DFT results

DFT (r2SCAN) gives orthorhombic LaScO3 in Pnma a ρ_calc of 5.78 g/cm³, a decomposition energy (negative if stable) of -63 meV/atom and a cohesive energy of the solid of 7.13 eV per atom. When it is measured, the density is 5.786 g/cm³ (perovskite, from unit-cell volume).
DFT (r2SCAN) gives PdSnTe in P213 a ρ_calc of 8.25 g/cm³, a decomposition energy (negative if stable) of 29 meV/atom, a cohesive energy of the solid of 3.61 eV per atom and an electronic DOS g(E_F) of 0.25 per eV per atom.
DFT (r2SCAN) predicts that Co2MoAl intermetallic in Fm-3m has a ρ_calc of 7.95 g/cm³, a decomposition energy (negative if stable) of 42 meV/atom, a cohesive energy of the solid of 4.90 eV per atom and an electronic DOS g(E_F) of 0.63 per eV per atom.
DFT (r2SCAN) gives RbHf7N8 in P-3m1 a ρ_calc of 11.90 g/cm³, a decomposition energy (negative if stable) of 37 meV/atom, a cohesive energy of the solid of 6.97 eV per atom and an electronic DOS g(E_F) of 0.17 per eV per atom.
r²SCAN+rVV10 predicts that YbSn2P2 (ytterbium tin phosphide) in R-3m has a ρ_calc of 6.65 g/cm³, a cohesive energy of the solid of 3.89 eV per atom and an electronic DOS g(E_F) of 0.149 per eV per atom.
DFT (r2SCAN) gives Li2Ag6Ru3IrO12 in P312 a ρ_calc of 7.58 g/cm³, a cohesive energy of the solid of 4.27 eV per atom and an electronic DOS g(E_F) of 0.14 per eV per atom.
DFT (r2SCAN) gives Ta4Ru3Pd2 intermetallic in I4/mmm a ρ_calc of 14.37 g/cm³, a decomposition energy (negative if stable) of 100 meV/atom and an electronic DOS g(E_F) of 0.81 per eV per atom.
vdW-DF3-opt2 gives AlSbO3 in R-3 a ρ_calc of 4.61 g/cm³ and a decomposition energy (negative if stable) of 12 meV/atom.
DFT (r2SCAN) predicts that Hf2MoAl3 intermetallic in P63/mmc has a ρ_calc of 8.44 g/cm³, a decomposition energy (negative if stable) of 27 meV/atom, a cohesive energy of the solid of 5.28 eV per atom and an electronic DOS g(E_F) of 0.76 per eV per atom.
DFT (r2SCAN) predicts that Ni2Ir in Immm has a ρ_calc of 14.28 g/cm³, a decomposition energy (negative if stable) of 33 meV/atom, a cohesive energy of the solid of 5.46 eV per atom and an electronic DOS g(E_F) of 0.84 per eV per atom.
r²SCAN+rVV10 predicts that Hg3SeS2 in Cc has a ρ_calc of 7.73 g/cm³, a decomposition energy (negative if stable) of 38 meV/atom and a cohesive energy of the solid of 2.05 eV per atom.
DFT (r2SCAN) predicts that La4FeIr5 intermetallic in C2/m has a ρ_calc of 12.01 g/cm³, a decomposition energy (negative if stable) of 40 meV/atom, a cohesive energy of the solid of 6.27 eV per atom and an electronic DOS g(E_F) of 0.61 per eV per atom.
r²SCAN+rVV10 predicts that Cs3Ca2F7 (cesium calcium fluoride) in I4/mmm has a ρ_calc of 4.07 g/cm³, a decomposition energy (negative if stable) of 214 meV/atom and a cohesive energy of the solid of 4.52 eV per atom.
DFT (r2SCAN) gives WN2 in P6422 a ρ_calc of 5.65 g/cm³, a decomposition energy (negative if stable) of 173 meV/atom and a cohesive energy of the solid of 6.15 eV per atom. Experimentally, WN2 (hexagonal) has a density of 7700 kg/m³.
DFT (r2SCAN) predicts that SbSiN in Pca21 has a ρ_calc of 4.06 g/cm³, a decomposition energy (negative if stable) of 163 meV/atom and a cohesive energy of the solid of 4.59 eV per atom.
DFT (r2SCAN) predicts that PtAlSi (platinum aluminum silicide) in F-43m has a ρ_calc of 8.53 g/cm³, a decomposition energy (negative if stable) of -31 meV/atom, a cohesive energy of the solid of 5.44 eV per atom and an electronic DOS g(E_F) of 0.30 per eV per atom.